Computed values

1. amorphous InGaZnO4 of low density (5.24 g/cm³), O atom (bonded to 2 Ga and 1 Zn; 3.52 Å from the defect) at interstitial H (charge +1; as a hydroxyl; nearest metals Ga at 2.4 Å, Ga at 2.5 Å, Ga at 2.5 Å, Ga at 2.6 Å and Zn at 2.8 Å): r2SCAN meta-GGA (remark: such values missed their lab check; a learned potential made the glass) C_Q(¹⁷O) 3.93 MHz, η (EFG) 0.72